First-principles data

## otherwise H-saturated Si(110) surface, band of the antisymmetric Si-Cl stretch of Cl bonded to Si (one mode per cell) at the reacting site after the step SiH2Cl2(g) → SiHCl2* + H* (at two bonded surface atoms (bare Si and bare Si)), computational cell 1.3 nm² in area
PBEsol results
remark: the product may have lower forms
mean length of the stretching bonds: 2.064 Å